Within HSE06 hybrid DFT, Re on Sc's site in cubic Sc2O3 in Ia-3 (on the 8a site with 6 O neighbours at a mean 2.12 Å) (remark: spin-orbit coupling matters here, and is left out; less sure for a partly filled d or f shell; the host's gap may be too narrow) is found to have a transition level ε(3+/4+) measured from the VBM of 1.14 eV, a transition level ε(3+/4+) measured down from the CBM of 4.57 eV, a transition level ε(2+/3+) measured from the VBM of 1.72 eV, a transition level ε(2+/3+) measured down from the CBM of 3.99 eV, a transition level ε(+/2+) measured from the VBM of 2.28 eV and a transition level ε(+/2+) measured down from the CBM of 3.43 eV.
Within HSE06 hybrid DFT, interstitial B in InAl3P4 in P-43m (an ordered alloy) (remark: a lower state may be missing; the host's gap may be too narrow; this method missed its lab check) is found to have a transition level ε(+/3+) measured from the VBM of 0.45 eV and a transition level ε(+/3+) measured down from the CBM of 1.95 eV.
Arsenic substituting for oxygen in Zn2SnO4 in P4122, #91 (site 8d, coordination Zn ×3, Sn ×1, d_avg = 2.04 Å) was studied in HSE06 hybrid DFT (remark: a charge may not be stable; the host's gap may be too narrow; not checked against measurements), where its transition level ε(2+/3+) measured from the VBM equals 2.00 eV, its transition level ε(2+/3+) measured down from the CBM equals 1.31 eV, its transition level ε(+/2+) measured from the VBM equals 2.02 eV and its transition level ε(+/2+) measured down from the CBM equals 1.29 eV.
Within DD-r2SCAN, an aluminum interstitial in wurtzite AlN (total magnetic moment 1 μB for q = 0 and 0 μB for q = -1, metastable configuration at q = -1) is found to have a transition level ε(-/0) measured from the VBM of 5.93 eV and a transition level ε(-/0) measured down from the CBM of 0.72 eV.
Within G₀W₀@r2SCAN + r2SCAN relaxation energies, platinum substituting for aluminum in Ga3AlP4 in P-43m, #215 (chemically ordered alloy) (remark: spin-orbit coupling matters here, and is left out; less sure for a partly filled d or f shell; a charge may not be stable; a doubtful quasiparticle; not converged with the cell's size; not checked against measurements) is found to have a transition level ε(+/2+) measured from the VBM of 0.17 eV.
Within HSE06 hybrid DFT, bismuth substituting for aluminum in Al4Sb3As in P-43m, #215 (chemically ordered alloy) (remark: spin-orbit coupling matters here, and is left out; a charge may not be stable) is found to have a transition level ε(+/2+) measured from the VBM of 0.14 eV and a transition level ε(+/2+) measured down from the CBM of 1.29 eV.
Within DD-RSH-CAM, the phosphorus interstitial in MgAl2O4 spinel in Fd-3m, #227 (remark: a lower state may be missing; the host's gap may be too wide; this method missed its lab check) is found to have a transition level ε(-/0) measured from the VBM of 6.47 eV and a transition level ε(-/0) measured down from the CBM of 2.76 eV.
Within dielectric-dependent range-separated hybrid r2SCAN, As_Se point defect in suspended monolayer 1T-SnSe2 (remark: the same atoms are lower as another defect; such values missed their lab check) is found to have a transition level ε(-/+) measured from the VBM of 1.30 eV, a transition level ε(-/+) measured down from the CBM of 1.07 eV and an ε(+1/-1) vs. vacuum of -5.75 eV.